We ran hybrid DFT (HSE06) on Zr_{Al} in Al1 N1 (overall spin moment 1 μB when the defect charge is 0, 2 μB when it is -1) (remark: such barriers missed their lab check, and real ones can be far lower) and found that its classical capture barrier from the configuration-coordinate curves (electron capture at charge 0) is 0.04 eV and its Marcus capture barrier (electron capture at charge 0) is 0.04 eV.
We ran rev-vdW-DF2 on BCl* → B* + Cl* on Rh(111) (remark: this method missed its lab check) and found that its activation barrier from the adsorbed reactant is 1.04 eV.